[ωB97M-V/SMD//B3LYP-D4] wet-etch step in which HF in water breaks the Si-O bond of the SiO2 cluster model Si(OSiH3)2(OH)-OH, 3 additional explicit water molecules, 1 M etchant, associative mechanism (remark: this method missed its lab check): Gibbs free energy change from the isolated reactants to the second transition state (involving 3 H transfers) at 25 °C = 50.6 kJ mol⁻¹, Gibbs free energy of the third intermediate (adduct) relative to the separated reactants at 25 °C = 22.0 kJ mol⁻¹
[r2SCAN-D4/SMD//B3LYP-D4] the aqueous cleavage of the Si-N bond of Si(CH3)2(NH2)-NHSiH3 (a cluster model of SiCN) by F⁻ with NH4⁺, 3 further explicit waters, etchant at 1 mol/L, its parts already together, associative path (remark: this method missed its lab check; in ωB97M-V/SMD it lies below a neighboring minimum, so is no barrier from that side): Gibbs free energy change ΔG on going from the separated reactants to the second TS (Si–N scission) at 25 °C = 37.7 kJ mol⁻¹
[ωB97M-V/SMD//B3LYP-D4] oxidation of the Ge–Si bond in SiGe (modeled by the cluster GeH2(OH)-SiH3) by H2O2 combined with HCl in aqueous solution, multi-step oxidation pathway, 3 extra explicit waters, 1 mol L⁻¹ pre-associated etchant (remark: this method missed its lab check; no saddle was found, so a constrained structure stands in for it): Gibbs free energy change ΔG on going from the separated reactants to the second TS (Ge–Si scission) at 25 °C = 61.6 kJ mol⁻¹
[PBE0-D3(BJ)/SMD//B3LYP-D4] Si–O bond cleavage in Si(OSiH3)3-OH (a cluster model of SiO2) by H3PO4 together with H3O⁺ in aqueous solution, with 3 extra water molecules treated explicitly, 1 mol L⁻¹ preassembled etchant, via an associative pathway (remark: this method missed its lab check; in ωB97M-V/SMD it lies below a neighboring minimum, so is no barrier from that side): Gibbs free energy change ΔG on going from the separated reactants to the second TS (Si–O scission) at 25 °C = 60.1 kJ mol⁻¹
[LC-ωPBE-D3(BJ)/SMD//B3LYP-D4] the aqueous cleavage of the Si-Si bond of SiF2-Si on an edge of a ten-atom cage cut from silicon and capped with H, as on a (100) face (a cluster model of silicon) by HF2⁻ with NH4⁺, 3 further explicit waters, etchant at 1 mol/L, its parts already together, associative path (remark: this method missed its lab check; no saddle was found, so a constrained structure stands in for it): ΔG(TS2, Si–Si cleavage) vs. separated reactants at 25 °C = 75.7 kJ mol⁻¹
[PBE0-D3(BJ)/SMD//B3LYP-D4] the aqueous cleavage of the Si-O bond of Si(CH2CH2CF3)(OH)2-OSiH3 (a cluster model of a low-k film or a silane's monolayer) by H3PO4, 3 further explicit waters, etchant at 1 mol/L, associative path (remark: this method missed its lab check; in ωB97M-V/SMD it lies below a neighboring minimum, so is no barrier from that side): Gibbs free energy change ΔG on going from the separated reactants to the second TS (Si–O scission) at 25 °C = 69.3 kJ mol⁻¹
[PBE0-D3(BJ)/SMD//B3LYP-D4] aqueous cleavage of the Si-O bond of Si(OH)2-O in the ring Si(OH)2O(SiH2O)4 (a cluster model of SiO2) by HF2⁻ with NH4⁺, with 3 extra water molecules treated explicitly, 1 mol L⁻¹ preassembled etchant, via an associative pathway (remark: this method missed its lab check; in ωB97M-V/SMD it lies below a neighboring minimum, so is no barrier from that side): Gibbs free energy change from the isolated reactants to the second transition state (hydrogen transfer) at 25 °C = 34.7 kJ mol⁻¹
[ωB97M-V/C-PCM//B3LYP-D4] the aqueous cleavage of the Sn-O bond of Sn(CH3)2(OH)-OSn(OH)2CH3 (a cluster model of a tin-oxo resist) by F⁻, 3 further explicit waters, etchant at 1 mol/L, a path on which the metal first binds the new group (remark: this method missed its lab check; no saddle was found, so a constrained structure stands in for it; includes the metal's uptake of water; the metal may hold too few waters; forms with a further bridge, which can be much lower, were left out): Gibbs free energy change ΔG on going from the separated reactants to the second TS (Sn–O scission) at 25 °C = 8.2 kJ mol⁻¹